formula; case; method; remark; ΔE_vac relative to the adsorbate-free surface [eV]
α-cristobalite SiO2(101) with 4.9 single silanols per nm²; adsorbed product of the step O-H* + HfCp2Cl2 → O-Hf(C5H5)2Cl* + HCl, coverage 0.61 per nm²; r2SCAN on r2SCAN+rVV10 geometries; the product may have lower forms; -0.82